Computed values

- intermetallic ZrCd$_2$Tl (P4/mmm, #123): r²SCAN shear modulus G 45 GPa, Young's modulus (Y) 114 GPa
- Dy2NiB6 (P4/mbm): GGA-PBE shear modulus G 146 GPa, Young's modulus (Y) 346 GPa